Calculated properties

| Crystal | Case | Theory | Remark | Isotropic ²⁹Si hyperfine coupling a [MHz] | Axial ²⁹Si hyperfine coupling b (A∥ = a + 2b) [MHz] |
|---|---|---|---|---|---|
| Si | Ga–vacancy pair (Vac_{Si}–Ga_{Si}), charge 0, spin 1/2, about Cs symmetry, nucleus: Si with 3 Si at 2.34 to 2.35 Å, with the most spin | r²SCAN on HSE06 geometries | the isotropic part lacks core polarization | -331 | -53.6 |